DFT results

DFT-r2SCAN gives Ba₂PtO₃ (Immm) a shear modulus of 50 GPa and a Young's modulus of 128 GPa.

the study of doping limits (r2SCAN, against HSE06's band edges) predicts that ErCu3S3 (R-3) has a n-type doping limit below the conduction-band bottom of 1.487 eV and a p-type doping limit above the valence-band top of -0.12 eV.

r2SCAN+rVV10 predicts that thiospinel CuHf₂S₄ has a net moment of 0.00 μB/atom.

r2SCAN+rVV10 predicts that a (011)-oriented surface of PbGa₂Te₄ (Cccm) has a surface energy of 0.28 J/m2.